{"compound": "a-HfO2 at 6.7 OH nm⁻² with surface-bound O-Ru(C6H6)(chd·H)* from the Ru(C6H6)(chd) + O-H* step that moves H onto chd", "system": "H2 adsorbed, 1.19 nm² of surface per supercell", "method": "rev-vdW-DF2//r²SCAN+rVV10", "remark": "not checked against measurements; one patch of a glass that a learned potential made", "molecular adsorption energy (negative if bound) [eV]": -0.13}